Calculated properties

NbW (100) surface in Cmmm, 9.6 Å thick film / PBEsol / E<sub>surf</sub>: 3.66 J/m^2
TaNi<sub>3</sub> (001) surface in Pmmn, 9.0 Å thick film / EAM (force field) / E<sub>surf</sub>: 2.72 J/m^2
CsCl-type LiAg in Pm-3m, (110) surface, 4.4 Å film / PBE+D3 (remark: doubtful: it includes the strain energy of another functional's geometry) / E<sub>surf</sub>: 1.04 J/m^2
Hf<sub>3</sub>SiO<sub>8</sub> (010) surface in Cmmm, 9.9 Å thick film / MACE-MPA-0 (machine-learned potential) / E<sub>surf</sub>: 0.79 J/m^2
TiTaGe<sub>2</sub>Si<sub>2</sub> (110) surface in F222, 4.2 Å thick film / r2SCAN / E<sub>surf</sub>: 1.29 J/m^2
SbSe<sub>3</sub> (100) surface in P4/mmm, 11.6 Å thick film / PBEsol / E<sub>surf</sub>: 0.13 J/m^2
NaZnP (100) surface in P4/nmm, 10.0 Å thick film / SevenNet-l3i5+D3(BJ) (machine-learned potential) / E<sub>surf</sub>: 0.74 J/m^2
Fe<sub>3</sub>NiB<sub>2</sub> (110) surface in Fmm2, 5.4 Å thick film / PBEsol / E<sub>surf</sub>: 2.93 J/m^2
MgLiBi (110) surface in F-43m, 7.0 Å thick film / PBE (remark: doubtful: the cells may differ in a second way, such as a distortion that only some of them made, so their differences needn't come from the stated change) / E<sub>surf</sub>: 0.40 J/m^2
Mg<sub>2</sub>ZnO<sub>3</sub> (001) surface in Immm, 17.9 Å thick film / PBE+D3 (remark: doubtful: it includes the strain energy of another functional's geometry) / E<sub>surf</sub>: 2.51 J/m^2
La₂HgPbSi₂ (lanthanum mercury lead silicide) in Imm2, No. 44, (010) slab, thickness t = 4.6 Å / LDA (remark: doubtful: it includes the strain energy of another functional's geometry) / E<sub>surf</sub>: 0.81 J/m^2
BaNi<sub>2</sub>As<sub>2</sub> (001) surface in C2/m, 11.7 Å thick film / MACE-MPA-0 (machine-learned potential) / E<sub>surf</sub>: 0.59 J/m^2
LiCoAs (100) surface in P4/nmm, 5.6 Å thick film / PBE / E<sub>surf</sub>: 1.09 J/m^2
AuCu I (110) surface, 8.0 Å thick film / MACE-MPA-0 (machine-learned potential) / E<sub>surf</sub>: 1.00 J/m^2
CoAgSb<sub>2</sub> (10-10) surface in P-3m1, 10.4 Å thick film / SevenNet-0 (machine-learned potential) / E<sub>surf</sub>: 0.55 J/m^2
NbW<sub>2</sub> (010) surface in Fmmm, 6.8 Å thick film / PBE / E<sub>surf</sub>: 3.04 J/m^2
GaAl<sub>3</sub>PAs<sub>3</sub> (010) surface in Cm, 8.0 Å thick film / PBE / E<sub>surf</sub>: 0.70 J/m^2
WNbO4 in Cmmm, (010) surface, 10.6 Å film / PBEsol / E<sub>surf</sub>: 1.32 J/m^2
NaBaP (10-10) surface in P-62m, 13.6 Å thick film / PBEsol / E<sub>surf</sub>: 0.62 J/m^2
ScInO3 in R3c, (11-20) surface, 10.7 Å film / vdW-DF-cx (remark: doubtful: it includes the strain energy of another functional's geometry) / E<sub>surf</sub>: 1.53 J/m^2
SnSiO<sub>4</sub> (100) surface in P-42<sub>1</sub>m, 9.1 Å thick film / PBE+D3(BJ) (remark: doubtful: it includes the strain energy of another functional's geometry) / E<sub>surf</sub>: 1.14 J/m^2
rutile TiO2 in P42/mnm, (100) surface, 13.9 Å film / PBE / E<sub>surf</sub>: 0.59 J/m^2; vs experiment: TiO2 (rutile, P42/mnm): mean surface energy 2.2 J/m² (anhydrous surface)
Mn<sub>3</sub>Fe<sub>4</sub> (0001) surface in R-3m, 11.2 Å thick film / PET-OMat-S (machine-learned potential) / E<sub>surf</sub>: 2.84 J/m^2
Na<sub>5</sub>LiC<sub>6</sub> (010) surface in Imm2, 18.2 Å thick film / r2SCAN+D3(BJ)-ATM / E<sub>surf</sub>: 0.54 J/m^2
Cu3Sn in P63/mmc, (0001) surface, 6.4 Å film / WC (remark: doubtful: it includes the strain energy of another functional's geometry) / E<sub>surf</sub>: 1.17 J/m^2
Ta<sub>2</sub>NbTe<sub>6</sub> (010) surface in C2/m, 5.4 Å thick film / r2SCAN (remark: doubtful: it includes the strain energy of another functional's geometry) / E<sub>surf</sub>: 0.45 J/m^2
TaReSi4 in C2/m, (110) surface, 9.0 Å film / vdW-DF2 (remark: doubtful: it includes the strain energy of another functional's geometry) / E<sub>surf</sub>: 1.28 J/m^2
silica (100) surface in Pna2<sub>1</sub>, 10.3 Å thick film / Vashishta (force field) / E<sub>surf</sub>: 0.28 J/m^2; vs experiment: SiO2 (amorphous): mean surface energy 0.259 J/m² (296 K, surface in air, HF solution calorimetry)
Mg<sub>2</sub>AsI (11-20) surface in P3m1, 8.2 Å thick film / PBE (remark: doubtful: it includes the strain energy of another functional's geometry) / E<sub>surf</sub>: 0.42 J/m^2
In in Fm-3m, (001) surface, 9.5 Å film / PBE / E<sub>surf</sub>: 0.35 J/m^2; vs experiment: In (I4/mmm): mean surface energy 0.63 J/m² (generally measured just below melting point)
hcp Li in P63/mmc, (0001) surface, 15.0 Å film / revPBE (remark: doubtful: it includes the strain energy of another functional's geometry) / E<sub>surf</sub>: 0.49 J/m^2
MnP-type NiSi in Pnma, (100) surface, 7.8 Å film / SevenNet-l3i5 (machine-learned potential) / E<sub>surf</sub>: 1.90 J/m^2